Computed values

## TiNbCo4 [F-43m], Nb-site Ta (Ta_{Nb}), 1 of 4 replaced
PET-OMat-S (machine-learned potential) results
substitutional energy: -0.21 eV

## WPCl, neutral P-on-Cl antisite (P_{Cl}) in a sheet, 36-atom simulation cell
DFT-LDA results
remark: doubtful
work function: 6.34 eV

## CsAsF6 (11-20) surface [R-3], 3.7-Å-thick slab
DFT (PBEsol) results
ionisation energy: 8.88 eV

## MgHgZnTe3 (100) surface [Imm2], 4.5-Å-thick slab
HSE06@PBE results
calculated electronic band gap: 2.49 eV

## AlB5N6 [Cm], neutral missing N atom (v_{N}) (site 6 of 6), 36-atom simulation cell
r2SCAN meta-GGA results
total spin moment ms of the cell: 1 μB
highest spin moment of any atom: 0.052 μB

## corundum-type Ga2O3 (0001) surface, 4.5-Å-thick slab
DFT (PBE) results
ionisation energy: 6.24 eV

## α-GaN, Ga-site Cd (Cd_{Ga}), 1 of 18 replaced
DFT (PBEsol) results
substitutional energy: 3.88 eV

## w-boron nitride, Zn-for-B substitution, 1/18 substitution
DFT-LDA results
remark: doubtful
total spin moment ms of the cell: 0.376 μB
highest spin moment of any atom: 0.076 μB